Computed values

The (110) surface of ReGaSi in P4/nmm (4.5 Å film) was studied in DFT (PBEsol), where its workfunction equals 4.5 eV.